First-principles data

According to r2SCAN, an O atom (bonded to 3 In; to 3 In and 1 Zn without the defect; 1.99 Å from the defect) at interstitial H (charge +1; as a hydroxyl; nearest metals Ga at 2.4 Å, In at 2.5 Å, Zn at 2.6 Å, Zn at 2.7 Å and In at 3.2 Å) in amorphous In-Ga-Zn oxide (In:Ga:Zn = 2:1:3) (remark: not checked against measurements; a learned potential made the glass; includes a lasting rearrangement of the glass; without the cell's charged background, about 0.2 eV higher per unit of positive charge; with the core hole its sign may differ) has a ΔEB(O 1s, initial state) with respect to the pristine-film O average of -0.50 eV and an initial-state chemical shift of the O 1s XPS binding energy from the same atom's defect-free value of -0.14 eV. According to r2SCAN, an O atom (bonded to 1 In and 2 Zn; 3.25 Å from the defect) at interstitial H (charge -1; as H on metal; nearest metals Ga at 1.8 Å, In at 2.1 Å, Ga at 2.5 Å, Zn at 2.6 Å and Ga at 2.6 Å) in amorphous indium gallium zinc oxide with an atomic ratio of In:Ga:Zn = 1:3:2 (remark: not checked against measurements; a learned potential made the glass; usually not the lowest form at this charge; without the cell's charged background, about 0.2 eV higher per unit of positive charge; with the core hole its sign may differ) has a ΔEB(O 1s, initial state) with respect to the pristine-film O average of -0.69 eV and an initial-state chemical shift of the O 1s XPS binding energy from the same atom's defect-free value of -0.05 eV. At the r2SCAN level, an O atom (of a hydroxyl; neighbours In at 2.26 Å (which has 5 O), In at 2.26 Å (6 O), In at 2.30 Å (5 O); H at 1.020 Å; 1.02 Å from the defect) at interstitial H (charge +1; as a hydroxyl; nearest metals In at 2.6 Å, In at 2.6 Å, In at 2.6 Å, In at 2.8 Å and Zn at 2.8 Å) in amorphous InZnO_x (In/Zn = 5/1) (remark: not checked against measurements; a learned potential made the glass; includes a lasting rearrangement of the glass; without the cell's charged background, about 0.2 eV higher per unit of positive charge; with the core hole its sign may differ) shows a ΔEB(O 1s, initial state) with respect to the pristine-film O average of 0.43 eV and an initial-state chemical shift of the O 1s XPS binding energy from the same atom's defect-free value of 0.76 eV. At the r2SCAN level, an O atom (bonded to 3 In; 2.69 Å from the defect) at an O vacancy (charge +2; the missing O was bonded to 2 In and 1 Ga; nearest metals In at 2.2 Å, In at 2.2 Å, Ga at 2.9 Å, In at 3.1 Å and Ga at 3.2 Å) in amorphous InGaO_x (In/Ga = 2/1) (remark: not checked against measurements; a learned potential made the glass; without the cell's charged background, about 0.2 eV higher per unit of positive charge; with the core hole its sign may differ) shows a ΔEB(O 1s, initial state) with respect to the pristine-film O average of 0.10 eV and an initial-state chemical shift of the O 1s XPS binding energy from the same atom's defect-free value of 0.14 eV. According to r2SCAN, an O atom (bonded to 2 In and 1 Ga; to 3 In and 1 Ga without the defect; 2.47 Å from the defect) at interstitial H (charge -1; as H on metal; nearest metals In at 1.8 Å, Ga at 1.9 Å, Ga at 2.3 Å, In at 2.6 Å and Ga at 3.7 Å) in amorphous indium gallium zinc oxide with an atomic ratio of In:Ga:Zn = 3:2:1 (remark: not checked against measurements; a learned potential made the glass; usually not the lowest form at this charge; includes a lasting rearrangement of the glass; without the cell's charged background, about 0.2 eV higher per unit of positive charge; with the core hole its sign may differ) has a ΔEB(O 1s, initial state) with respect to the pristine-film O average of -0.37 eV and an initial-state chemical shift of the O 1s XPS binding energy from the same atom's defect-free value of -0.41 eV. According to r2SCAN, an O atom (bonded to 1 In, 1 Ga and 1 Zn; 3.96 Å from the defect) at interstitial H (charge +1; as a hydroxyl; nearest metals Zn at 2.4 Å, Zn at 2.5 Å, Zn at 2.5 Å, In at 2.6 Å and In at 3.0 Å) in amorphous indium gallium zinc oxide with an atomic ratio of In:Ga:Zn = 2:1:2 (remark: not checked against measurements; a learned potential made the glass; includes a lasting rearrangement of the glass; without the cell's charged background, about 0.2 eV higher per unit of positive charge; with the core hole its sign may differ) has a ΔEB(O 1s, initial state) with respect to the pristine-film O average of -0.47 eV and an initial-state chemical shift of the O 1s XPS binding energy from the same atom's defect-free value of -0.05 eV. According to r2SCAN, an O atom (bonded to 3 Ga and 1 Zn; to 3 Ga without the defect; 3.56 Å from the defect) at an O vacancy holding two H (charge +2; as one H on metal and a hydroxyl; the missing O was bonded to 3 Ga; nearest metals Ga at 1.8 Å, Ga at 1.8 Å, Ga at 2.5 Å, Ga at 3.3 Å and Ga at 3.4 Å) in amorphous GaZnO_x (Ga/Zn = 5/1) (remark: not checked against measurements; a learned potential made the glass; without the cell's charged background, about 0.2 eV higher per unit of positive charge; with the core hole its sign may differ) has a ΔEB(O 1s, initial state) with respect to the pristine-film O average of 0.82 eV and an initial-state chemical shift of the O 1s XPS binding energy from the same atom's defect-free value of 0.59 eV. At the r2SCAN level, an O atom (bonded to 2 Ga and 1 Zn; 3.17 Å from the defect) at an O vacancy (charge 0; the missing O was bonded to 2 Ga and 1 Zn; nearest metals Ga at 1.4 Å, Ga at 1.7 Å, Zn at 2.3 Å, Ga at 3.1 Å and Ga at 3.1 Å) in amorphous Ga-Zn oxide (Ga:Zn = 2:1) (remark: not checked against measurements; a learned potential made the glass; with the core hole its sign may differ) shows a ΔEB(O 1s, initial state) with respect to the pristine-film O average of -0.44 eV and an initial-state chemical shift of the O 1s XPS binding energy from the same atom's defect-free value of 0.20 eV.